Computed values

Task: estimate the r2SCAN+rVV10 result for the reaction Si-H* + Ru(C6H6)(chd) → Si-Ru(chd)(C6H6·H)* (Ru(C6H6)(chd) = (benzene)(1,3-cyclohexadiene)ruthenium) on H-terminated Si(100)-(2×1), one H per surface dimer atom (lateral cell area: 1.18 nm²) (remark: this method missed its lab check on barriers; a higher saddle may lie on the way; a lower path may exist; an unconfirmed saddle).
Answer: activation barrier from the adsorbed state 0.88 eV and ΔE‡ relative to the separated reactants 0.30 eV

Q: What does ωB97M-V//r2SCAN+rVV10 give for the reaction C3H9Si* + H2 → C3H10Si + H* at a full inhibitor layer of (diethylamino)trimethylsilane (bound by SiMe3(NEt2) + H* → SiC3H9* + C4H11N; 2.8 per nm²) on amorphous SiO2 with 4.1 OH per nm² (1.45 nm² cell) (remark: r2SCAN+rVV10 missed its lab check on layers' densities and losses; one patch of a glass that a learned potential made; the slab has a lower form)?
A: The activation barrier from the adsorbed state is 2.62 eV, the ΔE‡ relative to the separated reactants is 2.59 eV, the reaction energy to the adsorbed products, relative to the separated reactants is 0.84 eV, the overall energy change of reaction from isolated reactants to isolated products is 1.29 eV and the by-product desorption energy is 0.46 eV.

Task: estimate the HSE06-D3(BJ)//r2SCAN+rVV10 result for the reaction Ge2H6(g) → Ge2H5* + H* (dissociative adsorption; Ge2H5 goes to the Ge atom and H to the Si atom) at the two atoms of one dimer (bare Si and bare Ge) on otherwise H-covered Si(001)-2×1 (2.36 nm² cell) (remark: r2SCAN+rVV10 missed its lab check on barriers).
Answer: activation energy from the adsorbed state 0.32 eV, ΔETS with reactants at infinite separation as reference -0.39 eV, reverse activation barrier Ea(rev) 2.21 eV and effective energy barrier (largest climb from any state to any later state on the path) 0.32 eV